DFT results

When AgTaWMo in Cmm2 is calculated with EAM (force field), the G_Hill is 75.38 GPa, the polycrystalline Young's modulus (Hill) is 199.6 GPa, the Hill-averaged Poisson ratio is 0.324, the longitudinal acoustic velocity (polycrystalline average) is 4.557 km/s, the transverse elastic wave velocity in the polycrystal is 2.325 km/s and the ΘD (elastic) is 302.1 K.
When stannite Cu2HgSiTe4 (+3% (110) biaxial strain, out-of-plane dimension fixed) is calculated with PET-MAD-S 1.6+D3(BJ) (machine-learned potential), the lowest zone-center optical phonon frequency (negative if imaginary) is 36.16 cm^-1.
When PbGe2Te3 in Cm is calculated with HSE12, the calculated minimum direct band gap is 1.136 eV.
When YPd5Sn in P4/mmm is calculated with PET-OMAD-S (machine-learned potential) (remark: without LO-TO splitting), the top zone-centre optical mode is 210 cm^-1.
When AlB4N5 in I-4m2 (-2.25% (001) biaxial strain, out-of-plane dimension fixed) is calculated with r2SCAN, the average nearest-neighbor distance is 1.588 angstrom, the minimum distance from Al to its nearest neighbors is 1.790 angstrom and the distance from aluminum to the furthest atom in its first coordination sphere is 1.790 angstrom.
We ran r2SCAN on TaMo3 in P2/m and found that its average DOS within approximately ±0.2 eV of the Fermi level is 0.417 states/eV per atom, its average Fermi velocity is 7.576 10⁵ m/s, its ħω_p (directional average) is 6.966 eV and its orientationally averaged ρλ figure of merit is 9.240 10⁻¹⁶ Ω m².
We ran DD-PBE0 on CdSiF6 in R-3 and found that its calculated minimum direct band gap is 11.59 eV.
We ran HSE06 on Mg2Cd2S3Se in R3m and found that its calculated minimum direct band gap is 2.260 eV.
We ran PBEsol on TiTaGe in I4/mmm and found that its lowest zone-center optical phonon frequency (negative if imaginary) is 116.0 cm^-1.
We ran LDA on YScCu2Si2 in Imm2 (remark: doubtful: it includes the strain energy of another functional's geometry) and found that its enthalpy of mixing ΔH_mix from the P63/mmc end members YCuSi and ScCuSi is 26.78 meV per atom.
We ran PET-OMat-S (machine-learned potential) on HfCuIn in P63mc (remark: without LO-TO splitting) and found that its top zone-centre optical mode is 207 cm^-1.
We ran HSE06 on ZrRhBi in F-43m (+2% biaxial strain in the (001) plane, other dimensions held) and found that its calculated minimum direct band gap is 1.337 eV.